Relaxed structures from a DFT study of interstitial O at the perfect basal screw dislocation in AlN (P63mc)

They can include metastable forms and reference structures, such as a clean host or a free molecule. Learned potentials proposed many of the starting structures, and made any amorphous part.

The defect in the perfect supercell (Al288N288O, charge +2, net moment 1.3 μB), relaxed in r2SCAN:
577
Lattice="16.144 -14.9349 0 16.144 14.9349 0 0 0 12.4276" pbc="T T T"
N 14.356 -10.563 0.002
N 19.747 -10.532 0
Al 12.559 -9.969 0.001
Al 17.943 -9.965 -0.001
N 12.562 -8.071 0
N 17.939 -8.068 0.001
N 23.317 -8.067 -0.001
Al 8.975 -7.483 0
Al 14.353 -7.476 0.001
N 8.975 -5.583 0
N 14.354 -5.578 0.001
N 19.731 -5.575 -0.001
Al 7.184 -4.996 -0.001
Al 12.561 -4.991 0
Al 17.938 -4.986 -0.001
Al 23.314 -4.99 -0.001
N 7.183 -3.095 -0.001
N 12.561 -3.091 0
N 17.937 -3.087 0
Al 8.979 -2.506 -0.001
Al 14.354 -2.501 0
Al 19.73 -2.499 0
N 8.984 -0.605 -0.001
N 14.355 -0.6 0
N 19.731 -0.598 0
Al 12.563 -0.015 0
Al 17.939 -0.011 0
N 12.56 1.887 -0.001
N 17.94 1.891 0
N 23.32 1.887 -0.001
N 28.701 1.88 0
Al 8.977 2.474 -0.001
Al 14.353 2.475 0
Al 19.733 2.477 -0.001
Al 25.112 2.475 -0.001
N 14.351 4.377 0
N 19.734 4.38 -0.001
N 25.117 4.375 0
Al 12.553 4.954 -0.001
Al 17.94 4.965 0
Al 23.323 4.963 -0.001
N 17.939 6.874 0.001
N 23.325 6.864 -0.001
Al 19.742 7.442 -0.001
N 15.258 -13.085 1.553
Al 17.065 -12.473 1.553
N 11.664 -10.562 1.553
N 17.045 -10.573 1.553
Al 15.255 -9.965 1.553
Al 20.643 -9.945 1.553
N 9.871 -8.071 1.553
N 15.252 -8.07 1.553
N 20.632 -8.055 1.553
Al 11.664 -7.481 1.553
Al 17.044 -7.473 1.553
Al 22.425 -7.473 1.553
N 6.285 -5.582 1.553
N 11.665 -5.582 1.553
N 17.042 -5.576 1.553
N 22.421 -5.575 1.553
Al 9.872 -4.994 1.553
Al 15.25 -4.987 1.553
Al 20.626 -4.988 1.553
Al 26 -4.998 1.553
N 4.491 -3.091 1.553
N 9.872 -3.093 1.553
N 15.249 -3.088 1.553
N 20.625 -3.088 1.553
N 25.994 -3.097 1.553
Al 6.293 -2.507 1.553
Al 11.666 -2.504 1.553
Al 17.042 -2.499 1.553
Al 22.417 -2.502 1.553
Al 27.782 -2.518 1.553
N 6.305 -0.604 1.553
N 11.668 -0.603 1.553
N 17.043 -0.598 1.553
N 22.419 -0.6 1.553
N 27.784 -0.61 1.553
O 1.474 -0.2 1.553
Al 4.528 -0.007 1.553
Al 9.877 -0.016 1.553
Al 15.251 -0.012 1.553
Al 20.626 -0.011 1.553
Al 25.989 -0.017 1.553
Al 31.104 0.006 1.553
N 4.493 1.894 1.553
N 9.87 1.884 1.553
N 15.25 1.89 1.553
N 20.629 1.891 1.553
N 26.009 1.884 1.553
Al 6.296 2.481 1.553
Al 11.663 2.471 1.553
Al 17.043 2.477 1.553
Al 22.423 2.475 1.553
Al 27.799 2.476 1.553
N 6.284 4.379 1.553
N 11.658 4.37 1.553
N 17.043 4.381 1.553
N 22.427 4.376 1.553
Al 9.865 4.961 1.553
Al 15.248 4.963 1.553
Al 20.634 4.961 1.553
Al 26.013 4.964 1.553
N 9.86 6.861 1.553
N 15.245 6.872 1.553
N 20.635 6.861 1.553
Al 11.653 7.441 1.553
Al 17.04 7.453 1.553
Al 22.43 7.45 1.553
N 11.65 9.342 1.553
N 17.031 9.384 1.553
Al 15.181 9.853 1.553
Al 20.638 9.937 1.553
N 15.142 11.726 1.553
Al 16.97 12.073 1.553
N 16.518 13.903 1.553
N 17.977 -12.985 3.145
Al 14.35 -12.453 3.115
N 14.357 -10.563 3.104
N 19.747 -10.532 3.107
Al 12.559 -9.969 3.106
Al 17.943 -9.965 3.107
N 12.562 -8.071 3.106
N 17.939 -8.068 3.105
N 23.317 -8.067 3.107
Al 8.975 -7.483 3.107
Al 14.353 -7.476 3.106
Al 19.732 -7.473 3.108
N 8.975 -5.583 3.107
N 14.354 -5.578 3.106
N 19.73 -5.575 3.107
N 25.107 -5.583 3.108
Al 7.184 -4.996 3.107
Al 12.561 -4.991 3.106
Al 17.938 -4.986 3.107
Al 23.314 -4.99 3.107
N 7.183 -3.095 3.107
N 12.561 -3.091 3.107
N 17.937 -3.087 3.107
N 23.312 -3.09 3.108
N 28.667 -3.11 3.114
Al 3.603 -2.511 3.109
Al 8.979 -2.506 3.107
Al 14.354 -2.501 3.107
Al 19.73 -2.499 3.107
Al 25.102 -2.506 3.109
N 3.67 -0.604 3.14
N 8.984 -0.605 3.107
N 14.355 -0.6 3.107
N 19.731 -0.598 3.106
N 25.105 -0.604 3.11
N 30.415 -0.629 3.146
Al 7.197 -0.015 3.11
Al 12.563 -0.015 3.107
Al 17.939 -0.011 3.106
Al 23.312 -0.014 3.108
Al 28.634 -0.019 3.131
N 7.182 1.886 3.109
N 12.56 1.887 3.107
N 17.94 1.891 3.106
N 23.32 1.887 3.107
N 28.701 1.88 3.106
Al 3.632 2.522 3.115
Al 8.977 2.474 3.108
Al 14.353 2.475 3.106
Al 19.733 2.477 3.107
Al 25.112 2.475 3.107
N 8.971 4.374 3.108
N 14.351 4.377 3.106
N 19.734 4.38 3.107
N 25.117 4.375 3.107
Al 7.18 4.969 3.108
Al 12.553 4.954 3.107
Al 17.94 4.965 3.106
Al 23.323 4.963 3.107
N 12.546 6.853 3.108
N 17.939 6.874 3.105
N 23.325 6.864 3.107
Al 14.338 7.426 3.119
Al 19.742 7.442 3.107
Al 8.966 7.452 3.108
N 14.326 9.319 3.128
N 19.744 9.344 3.108
Al 12.535 9.924 3.113
Al 17.955 9.899 3.132
N 17.95 11.812 3.113
Al 14.31 12.392 3.113
Al 1.98 0.108 3.288
N 0.911 -0.597 4.632
Al 17.041 12.422 4.65
N 15.256 -13.051 4.657
Al 17.04 -12.424 4.682
N 11.665 -10.561 4.66
N 17.041 -10.54 4.667
Al 15.247 -9.959 4.662
Al 20.637 -9.954 4.667
N 9.872 -8.072 4.66
N 15.248 -8.065 4.66
N 20.629 -8.06 4.663
Al 11.665 -7.481 4.66
Al 17.043 -7.476 4.659
Al 22.423 -7.475 4.661
N 6.286 -5.583 4.661
N 11.665 -5.582 4.66
N 17.042 -5.577 4.66
N 22.42 -5.577 4.66
Al 9.872 -4.995 4.66
Al 15.249 -4.989 4.66
Al 20.626 -4.987 4.66
Al 25.999 -4.997 4.663
N 4.493 -3.097 4.662
N 9.872 -3.094 4.661
N 15.249 -3.089 4.66
N 20.625 -3.087 4.66
N 25.995 -3.097 4.664
Al 6.293 -2.511 4.663
Al 11.666 -2.504 4.66
Al 17.042 -2.499 4.66
Al 22.417 -2.501 4.661
Al 27.783 -2.514 4.669
N 6.316 -0.609 4.671
N 11.668 -0.603 4.66
N 17.043 -0.599 4.659
N 22.419 -0.6 4.661
N 27.775 -0.612 4.679
Al 4.549 -0.01 4.692
Al 9.877 -0.016 4.662
Al 15.251 -0.012 4.66
Al 20.626 -0.011 4.66
Al 25.989 -0.015 4.669
Al 31.383 -0.014 4.655
N 4.503 1.89 4.667
N 9.871 1.885 4.661
N 15.25 1.889 4.66
N 20.63 1.89 4.66
N 26.009 1.885 4.661
Al 6.297 2.482 4.665
Al 11.664 2.472 4.661
Al 17.044 2.476 4.66
Al 22.423 2.475 4.66
Al 27.801 2.477 4.663
N 6.283 4.38 4.662
N 11.659 4.372 4.662
N 17.045 4.378 4.659
N 22.426 4.376 4.66
Al 9.867 4.962 4.661
Al 15.249 4.956 4.663
Al 20.633 4.962 4.662
Al 26.014 4.964 4.66
N 9.861 6.862 4.662
N 15.248 6.855 4.666
N 20.634 6.863 4.662
Al 11.653 7.445 4.663
Al 17.039 7.44 4.667
Al 22.429 7.45 4.661
N 11.647 9.345 4.667
N 17.037 9.343 4.668
Al 15.241 9.927 4.662
Al 20.639 9.936 4.664
N 15.247 11.837 4.653
N 17.943 -13.052 6.216
Al 14.351 -12.46 6.215
N 14.354 -10.562 6.213
N 19.733 -10.555 6.213
Al 12.56 -9.97 6.214
Al 17.942 -9.955 6.218
N 12.561 -8.071 6.214
N 17.94 -8.061 6.215
N 23.317 -8.068 6.215
Al 8.975 -7.484 6.214
Al 14.353 -7.477 6.214
Al 19.732 -7.471 6.215
N 8.976 -5.584 6.214
N 14.354 -5.579 6.214
N 19.73 -5.574 6.214
N 25.106 -5.583 6.216
Al 7.184 -4.997 6.215
Al 12.561 -4.992 6.213
Al 17.937 -4.987 6.213
Al 23.314 -4.991 6.215
N 7.184 -3.097 6.216
N 12.561 -3.092 6.213
N 17.937 -3.087 6.213
N 23.312 -3.09 6.215
N 28.699 -3.097 6.213
Al 3.594 -2.508 6.213
Al 8.979 -2.507 6.215
Al 14.354 -2.502 6.213
Al 19.729 -2.499 6.213
Al 25.103 -2.505 6.217
N 3.594 -0.602 6.213
N 8.986 -0.606 6.217
N 14.356 -0.601 6.213
N 19.73 -0.599 6.213
N 25.103 -0.604 6.219
N 30.5 -0.607 6.21
Al 1.8 -0.015 6.231
Al 7.201 -0.015 6.222
Al 12.564 -0.015 6.213
Al 17.938 -0.012 6.213
Al 23.311 -0.013 6.216
Al 28.697 -0.02 6.216
N 7.186 1.886 6.217
N 12.561 1.885 6.214
N 17.94 1.889 6.213
N 23.32 1.888 6.214
N 28.704 1.881 6.212
Al 3.596 2.482 6.216
Al 8.979 2.475 6.216
Al 14.354 2.473 6.214
Al 19.733 2.476 6.214
Al 25.113 2.475 6.215
N 8.971 4.375 6.215
N 14.351 4.373 6.215
N 19.735 4.376 6.214
N 25.118 4.375 6.214
Al 7.179 4.968 6.216
Al 12.558 4.96 6.214
Al 17.941 4.961 6.215
Al 23.323 4.963 6.214
N 12.555 6.861 6.215
N 17.942 6.862 6.216
N 23.325 6.864 6.214
Al 14.348 7.447 6.216
Al 19.735 7.45 6.215
Al 8.966 7.452 6.215
N 14.347 9.35 6.216
N 19.733 9.354 6.214
Al 12.551 9.935 6.215
Al 17.94 9.939 6.216
N 17.938 11.847 6.208
Al 14.347 12.424 6.213
N 15.252 -13.051 7.767
Al 17.044 -12.454 7.767
N 11.665 -10.563 7.767
N 17.045 -10.558 7.767
Al 15.25 -9.967 7.767
Al 20.632 -9.964 7.767
N 9.872 -8.072 7.767
N 15.25 -8.069 7.767
N 20.628 -8.066 7.767
Al 11.665 -7.482 7.767
Al 17.041 -7.472 7.767
Al 22.421 -7.478 7.767
N 6.282 -5.583 7.767
N 11.666 -5.582 7.767
N 17.041 -5.575 7.767
N 22.417 -5.578 7.767
Al 9.873 -4.995 7.767
Al 15.249 -4.987 7.767
Al 20.625 -4.986 7.767
Al 26.005 -4.995 7.767
N 4.488 -3.093 7.767
N 9.874 -3.095 7.767
N 15.249 -3.088 7.767
N 20.624 -3.087 7.767
N 26.006 -3.093 7.767
Al 6.287 -2.508 7.767
Al 11.667 -2.505 7.767
Al 17.042 -2.5 7.767
Al 22.415 -2.501 7.767
Al 27.8 -2.509 7.767
N 0.895 -0.611 7.767
N 6.287 -0.605 7.767
N 11.671 -0.604 7.767
N 17.043 -0.599 7.767
N 22.416 -0.6 7.767
N 27.804 -0.607 7.767
Al 4.497 -0.013 7.767
Al 9.883 -0.016 7.767
Al 15.251 -0.014 7.767
Al 20.624 -0.012 7.767
Al 26.006 -0.017 7.767
Al 31.387 -0.016 7.767
N 4.491 1.886 7.767
N 9.874 1.885 7.767
N 15.25 1.886 7.767
N 20.629 1.889 7.767
N 26.013 1.884 7.767
Al 6.287 2.478 7.767
Al 11.666 2.474 7.767
Al 17.043 2.474 7.767
Al 22.422 2.476 7.767
Al 27.805 2.472 7.767
N 6.28 4.377 7.767
N 11.661 4.374 7.767
N 17.043 4.375 7.767
N 22.426 4.377 7.767
Al 9.869 4.963 7.767
Al 15.249 4.961 7.767
Al 20.632 4.963 7.767
Al 26.014 4.963 7.767
N 9.865 6.863 7.767
N 15.249 6.863 7.767
N 20.633 6.865 7.767
Al 11.657 7.449 7.767
Al 17.043 7.45 7.767
Al 22.427 7.45 7.767
N 11.655 9.351 7.767
N 17.041 9.355 7.767
Al 15.244 9.936 7.767
Al 20.634 9.939 7.767
N 15.246 11.839 7.767
Al 17.039 12.421 7.767
N 17.943 -13.052 9.318
Al 14.351 -12.46 9.319
N 14.354 -10.562 9.321
N 19.733 -10.555 9.321
Al 12.56 -9.97 9.32
Al 17.942 -9.955 9.316
N 12.561 -8.071 9.32
N 17.94 -8.061 9.319
N 23.317 -8.068 9.319
Al 8.975 -7.484 9.32
Al 14.353 -7.477 9.32
Al 19.732 -7.471 9.319
N 8.976 -5.584 9.32
N 14.354 -5.579 9.32
N 19.73 -5.574 9.32
N 25.106 -5.583 9.318
Al 7.184 -4.997 9.319
Al 12.561 -4.992 9.321
Al 17.937 -4.987 9.321
Al 23.314 -4.991 9.319
N 7.184 -3.097 9.318
N 12.561 -3.092 9.321
N 17.937 -3.087 9.321
N 23.312 -3.09 9.319
N 28.699 -3.097 9.321
Al 3.594 -2.508 9.321
Al 8.979 -2.507 9.319
Al 14.354 -2.502 9.321
Al 19.729 -2.499 9.321
Al 25.103 -2.505 9.317
N 3.594 -0.602 9.321
N 8.986 -0.606 9.317
N 14.356 -0.601 9.321
N 19.73 -0.599 9.321
N 25.103 -0.604 9.314
N 30.5 -0.607 9.324
Al 1.8 -0.015 9.303
Al 7.201 -0.015 9.312
Al 12.564 -0.015 9.321
Al 17.938 -0.012 9.321
Al 23.311 -0.013 9.318
Al 28.697 -0.02 9.318
N 7.186 1.886 9.317
N 12.561 1.885 9.32
N 17.94 1.889 9.321
N 23.32 1.888 9.32
N 28.704 1.881 9.322
Al 3.596 2.482 9.318
Al 8.979 2.475 9.319
Al 14.354 2.473 9.32
Al 19.733 2.476 9.32
Al 25.113 2.475 9.319
N 8.971 4.375 9.319
N 14.351 4.373 9.319
N 19.735 4.376 9.32
N 25.118 4.375 9.32
Al 7.179 4.968 9.318
Al 12.558 4.96 9.32
Al 17.941 4.961 9.319
Al 23.323 4.963 9.32
N 12.555 6.861 9.319
N 17.942 6.862 9.319
N 23.325 6.864 9.32
Al 14.348 7.447 9.318
Al 8.966 7.452 9.319
Al 19.735 7.45 9.319
N 14.347 9.35 9.318
N 19.733 9.354 9.32
Al 12.551 9.935 9.319
Al 17.94 9.939 9.318
N 17.938 11.847 9.326
Al 14.347 12.424 9.321
Al 4.549 -0.01 10.842
N 15.256 -13.051 10.877
Al 17.04 -12.424 10.852
N 11.665 -10.561 10.874
N 17.041 -10.54 10.867
Al 15.247 -9.959 10.872
Al 20.637 -9.954 10.867
N 9.872 -8.072 10.874
N 15.248 -8.065 10.874
N 20.629 -8.06 10.871
Al 11.665 -7.481 10.874
Al 17.043 -7.476 10.875
Al 22.423 -7.475 10.873
N 6.286 -5.583 10.873
N 11.665 -5.582 10.874
N 17.042 -5.577 10.874
N 22.42 -5.577 10.873
Al 9.872 -4.995 10.874
Al 15.249 -4.989 10.874
Al 20.626 -4.987 10.873
Al 25.999 -4.997 10.871
N 4.493 -3.097 10.872
N 9.872 -3.094 10.873
N 15.249 -3.089 10.874
N 20.625 -3.087 10.874
N 25.995 -3.097 10.87
Al 6.293 -2.511 10.871
Al 11.666 -2.504 10.874
Al 17.042 -2.499 10.874
Al 22.417 -2.501 10.873
Al 27.783 -2.514 10.865
N 0.911 -0.597 10.902
N 6.316 -0.609 10.863
N 11.668 -0.603 10.874
N 17.043 -0.599 10.874
N 22.419 -0.6 10.872
N 27.775 -0.612 10.854
Al 9.877 -0.016 10.873
Al 15.251 -0.012 10.874
Al 20.626 -0.011 10.874
Al 25.989 -0.015 10.865
Al 31.383 -0.014 10.879
N 4.503 1.89 10.867
N 9.871 1.885 10.873
N 15.25 1.889 10.874
N 20.63 1.89 10.874
N 26.009 1.885 10.873
Al 6.297 2.482 10.869
Al 11.664 2.472 10.873
Al 17.044 2.476 10.874
Al 22.423 2.475 10.873
Al 27.801 2.477 10.87
N 6.283 4.38 10.872
N 11.659 4.372 10.872
N 17.045 4.378 10.874
N 22.426 4.376 10.874
Al 9.867 4.962 10.873
Al 15.249 4.956 10.871
Al 20.633 4.962 10.872
Al 26.014 4.964 10.874
N 9.861 6.862 10.872
N 15.248 6.855 10.868
N 20.634 6.863 10.872
Al 11.653 7.445 10.871
Al 17.039 7.44 10.867
Al 22.429 7.45 10.873
N 11.647 9.345 10.867
N 17.037 9.343 10.866
Al 15.241 9.927 10.872
Al 20.639 9.936 10.87
N 15.247 11.837 10.881
Al 17.041 12.422 10.884
Al 1.98 0.108 12.246
N 17.977 -12.985 12.389
Al 14.35 -12.453 12.418
Al 19.732 -7.473 12.426
N 25.107 -5.583 12.426
N 23.312 -3.09 12.426
N 28.667 -3.11 12.42
Al 3.603 -2.511 12.425
Al 25.102 -2.506 12.425
N 3.67 -0.604 12.394
N 25.105 -0.604 12.424
N 30.415 -0.629 12.388
Al 7.197 -0.015 12.424
Al 23.312 -0.014 12.426
Al 28.634 -0.019 12.402
N 7.182 1.886 12.426
Al 3.632 2.522 12.419
N 8.971 4.374 12.426
Al 7.18 4.969 12.426
N 12.546 6.853 12.426
Al 14.338 7.426 12.415
Al 8.966 7.452 12.426
N 14.326 9.319 12.405
N 19.744 9.344 12.426
Al 12.535 9.924 12.421
Al 17.955 9.899 12.402
N 17.95 11.812 12.422
Al 14.31 12.392 12.421
